Computed values

A surface O atom (bonded to 2 Zr, and to Co of the adsorbate; level with the adsorbate-free surface's top heavy atom) beside reacted dicobalt hexacarbonyl tert-butylacetylene (rearranged) on clean m-ZrO<sub>2</sub>(-111) (coverage 0.75 per nm²) was studied in PBEsol ΔSCF on r2SCAN+rVV10 geometries (remark: its lab check passed, but had no case like this; other products may be lower), where its E<sub>B</sub>(O 1s) (adsorbate-free surface E<sub>vac</sub> = 0, calibrated to one experimental line) equals 534.97 eV and its O 1s core-level shift with respect to the substrate line equals -0.37 eV.